Calculated properties

homogeneous gas-phase protolytic reaction between WHF5 and H2 producing WH2F4 and HF by ωB97X-D3(BJ) -> distance between the newly bonded W and H atoms in the first product 1.67 Å, Mayer bond order (MBO) of the newly formed W–H bond in the first product 0.94, Hirshfeld charge q(W) in the first product 0.83 e, H-F distance (new bond, second product) 0.93 Å, Mayer bond index for the H-F bond formed in the second product 0.97
monoclinic Ga2O3, Be–Mg complex (Be_Ga–Mg_Ga), lowest formation energy configuration for each q by r2SCAN meta-GGA (remark: not checked against measurements) -> acceptor ionization energy (0/1−) 0.22 eV, linear pressure coefficient of ε(0/-1) − E_VBM -21 meV/GPa, shift per unit pressure of the (0/-1) trap depth measured from the conduction band edge, EC − ET 66 meV/GPa
W in Im-3m, #229, random distribution of Rh on the W sublattice, concentration of 3.0 per 100 host sites by LDA on PBEsol geometries -> electronic density of states at the Fermi energy, N(EF) 0.59 states/(eV atom)
amorphous Ga-Zn mixed oxide with a molar Ga-to-Zn ratio of 5:1, Ga atom (bonded to 4 O; 3.07 Å from the defect) at an O vacancy holding one H (charge +1; as H on metal; the missing O was bonded to 3 Ga; nearest metals Ga at 1.6 Å, Ga at 2.0 Å, Ga at 3.0 Å, Ga at 3.1 Å and Zn at 3.3 Å) by r2SCAN meta-GGA (remark: not checked against measurements; a learned potential made the glass; includes a lasting rearrangement of the glass; without the cell's charged background, about 0.2 eV higher per unit of positive charge; with the core hole its sign may differ) -> Ga 1s XPS binding energy shift (initial-state approximation) referenced to the mean of all Ga sites in the defect-free film -0.23 eV, Ga 1s binding energy shift without final-state effects, relative to the same atom in the absence of the defect 0.11 eV
the reaction SiH3I* → SiH3* + I* on Co/Si-terminated CoSi2(110) by rev-vdW-DF2 (remark: it probably has a faster way to split) -> Si-I bond length in the transition state (breaking bond) 3.18 Å, magnitude of the imaginary vibrational wavenumber at the saddle point, slab kept rigid 38 1/cm, net Bader charge of the adsorbate at the transition state -0.19 e, ZPE difference between transition state and initial state 0.00 eV
gaseous SnCl2(NEt2), name: dichloro(diethylamido)tin by G0W0@ωB97X-D3(BJ)//ωB97X-D3(BJ) (remark: not checked against measurements) -> electron binding energy of occupied level 25, numbered downward from the highest with degenerate levels taken together 23.7 eV, electron binding energy of occupied level 26, numbered downward from the highest with degenerate levels taken together 25.4 eV, electron binding energy of occupied level 27, numbered downward from the highest with degenerate levels taken together 28.7 eV, electron binding energy of occupied level 28, numbered downward from the highest with degenerate levels taken together 29.7 eV
an O vacancy with added F near the interface of HfSiO4 on Si(001), 0.4 Å into the amorphous HfSiO4 from interface 1, the upper (001) face of Si against HfSiO4 by r2SCAN meta-GGA (remark: one site in one model; not checked against measurements) -> fluorine binding energy relative to the interstitial 6.8 Å inside amorphous HfSiO4, with the Fermi level at the silicon valence band maximum (positive if bound) 1.04 eV, E_bind(F) referenced to F interstitial 6.8 Å deep in a-HfSiO4, EF = (EV + EC)/2 of Si, positive for binding 0.28 eV, fluorine binding energy relative to the interstitial 6.8 Å inside amorphous HfSiO4, with the Fermi level at the silicon conduction band minimum (positive if bound) -0.48 eV
the second transition state in the aqueous cleavage of the Si-O bond of Si(OH)3-OSi(OH)3 (a cluster model of SiO2) by HF, 1 further explicit water, etchant at 1 mol/L, associative path; at this point: H transfer by B3LYP-D4/C-PCM -> Si-O bond distance (bond to the leaving group) 1.721 Å, magnitude of the imaginary vibrational frequency 257 1/cm
monoclinic HfO2 in P21/c, Nb on Hf's site next to interstitial H, charge -1, spin 1/2, about C1 symmetry, nucleus: O with 3 Hf at 2.14 to 2.19 Å, 1 Nb at 2.25 Å and 1 H at 2.26 Å, 2.25 Å from the atom with the most spin by HSE06 hybrid DFT -> smallest-magnitude principal value of the ¹⁷O hyperfine tensor -1.78 MHz, intermediate-magnitude principal value of the ¹⁷O hyperfine tensor 3.46 MHz, ¹⁷O A-tensor eigenvalue of largest magnitude 5.88 MHz, core correction A1c to the ¹⁷O Fermi-contact hyperfine coupling 0.05 MHz
zincite (ZnO), Ir-on-Zn substitution (Ir_Zn), charge +1, spin 1, about Cs symmetry, nucleus: Zn with 4 O at 1.96 to 1.97 Å, 3.43 Å from the atom with the most spin, mean of 2 alike by PBEsol on HSE06 geometries -> quadrupole coupling constant of ⁶⁷Zn 4.31 MHz, local spin population from Voronoi analysis 0.014 electrons
amorphous indium gallium zinc oxide with an atomic ratio of In:Ga:Zn = 2:3:1, In atom (neighbours O at 2.06, 2.13, 2.14, 2.19, 2.26 and 2.53 Å; nearest metal Ga at 3.07 Å; 4.97 Å from the defect) at an O vacancy with one H 4.0 Å away (charge 0; as H on metal; the missing O was bonded to 2 In and 2 Ga; the metals nearest to the vacant site are In at 1.7 Å, Zn at 1.8 Å, Ga at 2.2 Å, Ga at 3.2 Å and Ga at 3.6 Å) by r2SCAN meta-GGA (remark: not checked against measurements; a learned potential made the glass; it may ionize in a larger cell; this method's Ga and In couplings were 30 to 70% too small in two measured radicals; the isotropic part lacks core polarization; this form is never the stable one in HSE06) -> ¹¹⁵In hyperfine tensor average (Axx + Ayy + Azz)/3 111 MHz, ¹¹⁵In hyperfine interaction along the principal axis of weakest coupling 109 MHz, principal hyperfine parameter Aii of ¹¹⁵In (second largest in magnitude) 110 MHz, largest-magnitude principal value of the ¹¹⁵In hyperfine tensor 114 MHz
4H-SiC in P63mc, #186, Mg–C complex (Mg_Si–C_i), Si(k) site, total magnetization 1 μ_B (q = -1) and 0 μ_B (q = -2) by DD-r2SCAN (remark: such values missed their lab check) -> photon energy of vertical emission on electron capture at charge -1, if radiative 0.29 eV, vertical optical transition energy for electron ionization at q = -2 1.34 eV, vertical emission energy for radiative hole capture at charge state -2 2.16 eV, Franck-Condon photoionization energy for hole release from charge -1 3.21 eV
Si(100)-(2×1) surface with every surface dimer terminated by one I per atom, etch step (*Si)2(*SiI)SiI + I(g) → Si-I-Si, with the radical bridging the two atoms whose bond has parted (I• breaking the Si-Si back bond), periodic surface cell, 1.18 nm² in area by RPBE//r2SCAN+rVV10 (remark: r2SCAN+rVV10 missed its lab check on barriers; a higher saddle may lie on the way; a lower path may exist; includes the strain of a crowded layer; its electronic state is in doubt; semilocal DFT tends to lower or remove radicals' barriers; the saddle may be that of another motion) -> Ea from the adsorbed state 1.81 eV, reverse barrier from an intermediate 0.15 eV, effective activation energy Ea,eff (largest uphill climb from any state to a later one) 1.91 eV
the gas-phase ligand exchange PtH(MeCp)(CH3)2 + AlH3 → PtH2(MeCp)(CH3) + AlH2(CH3) by ωB97X-D3(BJ) -> bond length r(Pt–C) (reactant 1, reacting bond) 2.06 Å, Mayer bond order (MBO) of the reactive Pt–C bond in the first reactant 0.92, Pt Hirshfeld charge (first reactant) 0.41 e, second reactant's reacting Al–H bond length 1.59 Å, MBO(Al–H) for the reacting bond in the second reactant 0.95, Hirshfeld (stockholder) charge of aluminum in the second reactant 0.49 e
initially bare α-quartz SiO2(0001), closed by siloxane bridges, then modified (added HF: 7.0 per nm²), recoil ejection of H2O from the surface, kick along the outward normal to the group H2O as a whole, which has no covalent bonds to the surface and whose O lies 0.60 Å below the highest atom, 1.44 nm² cell at 0 K, one trajectory after a recoil of 0.8502 eV by r2SCAN molecular dynamics (remark: may be off, as the trajectory didn't conserve energy well) -> largest force drawing H2O back toward the surface 0.39 eV/Å, increase in H2O height at maximum force F_max 0.84 Å, emission angle θ with respect to the surface normal as the H2O comes clear 15 degrees, in-plane translational energy of H2O on leaving the surface 0.02 eV, internal kinetic energy of H2O at the moment of escape 0.01 eV, lattice kinetic energy as the departing H2O clears the slab 0.02 eV
amorphous indium gallium zinc oxide with an atomic ratio of In:Ga:Zn = 10:1:1, O atom (bonded to 3 In and 1 Ga; 3.02 Å from the defect) at an O vacancy (charge 0; the missing O was bonded to 2 In, 1 Ga and 1 Zn; nearest metals In at 1.4 Å, Ga at 1.7 Å, In at 2.5 Å, Zn at 2.6 Å and In at 3.5 Å) by HSE06 on r2SCAN geometries (remark: such values missed their lab check; a learned potential made the glass) -> ¹⁷O quadrupolar coupling constant C_Q -1.77 MHz
zincblende GaP, Zr-on-Ga substitution (Zr_Ga), charge +1, atom: Ga with 4 P at 2.35 to 2.38 Å, 3.9 Å from the defect by r2SCAN meta-GGA -> net Bader charge on Ga in the ground state 0.80 e, change in Ga Bader charge relative to the perfect crystal 0.00 e
isolated slab with 6 metal-atom layers built from bulk antipolar Pbca ZrO2 in the (001) orientation, 10.1 × 5.3 × 5.1 Å indexing cell, bare, 1 Zr replaced by Si per 53 Å² cell, dopants in the top cation layer by PBEsol on r2SCAN+rVV10 geometries (remark: not checked against measurements) -> reaction energy for Si doping from alpha-cristobalite, expelling monoclinic-phase ZrO2 -0.329 eV per Si, change in E_vac(dopant side) − E_vac(far side) due to doping 0.28 eV
gaseous Ru(CO)3(thf), name: tricarbonyl(tetrahydrofuran)ruthenium by binary-encounter-Bethe (BEB) theory on G0W0 levels//ωB97X-D3(BJ) (remark: not checked against measurements) -> electron-impact total ionization cross section (TICS) at 8 eV 0.212 Å², electron-impact total ionization cross section (TICS) at 10 eV 1.30 Å², electron-impact total ionization cross section (TICS) at 12 eV 2.49 Å², electron-impact total ionization cross section (TICS) at 15 eV 4.61 Å², electron-impact total ionization cross section (TICS) at 20 eV 10.2 Å², electron-impact total ionization cross section (TICS) at 30 eV 18.8 Å²
gaseous Rh(acac), name: (acetylacetonato)rhodium by CCSD(T)//ωB97X-D3(BJ) (remark: not checked against measurements; a ground state's spin is unsure; spin-contaminated) -> vertical electron affinity (VEA) 0.51 eV
transition state for the gas-phase protolysis reaction SiCl4 + (CH3)2NNH2 → SiCl3NHN(CH3)2 + HCl, singlet PES by ωB97X-D3(BJ) -> breaking Si–Cl bond length 2.86 Å, Mayer bond order of the breaking Si–Cl bond 0.33, breaking H–N bond length 1.09 Å, Mayer bond order of the breaking H–N bond 0.72, distance between the Si and N atoms of the bond being made 1.84 Å, MBO of the forming Si–N bond 0.93
F/Ir(100) with 6.8 F atoms nm⁻² adsorbed on the originally clean surface, reaction 1/2 F2(g) → F(surface), periodic surface cell, 1.18 nm² in area by RPBE//r2SCAN+rVV10 (remark: r2SCAN+rVV10 missed its lab check) -> avg. reaction energy, zero to current coverage -2.31 eV, interval-averaged reaction energy (coverage from 3.4/nm² to the current coverage) -2.25 eV
formation of SiF(OH)3 and SiH(GeH3)2(SiH3) from HF and Si(OH)3(Si(GeH3)2(SiH3)) in an aqueous medium, un-ionized molecules at 1 M in pure water, without explicit solvation by ωB97M-V/C-PCM//B3LYP-D4 (remark: checked against only a few measurements) -> change in Gibbs energy on reaction at 25 °C -150.6 kJ mol⁻¹
C_N(outer) in free-standing 1L WSi2N4 by r2SCAN+rVV10 with spin–orbit coupling (remark: a shallow level, mostly set by the cell's size; depends on the cell's size; such values missed their lab check) -> acceptor ionization energy (0/1−) 0.39 eV, (0/1−) thermodynamic transition level below the conduction band edge 1.83 eV, defect level ε(0/-1) with respect to the vacuum level -4.82 eV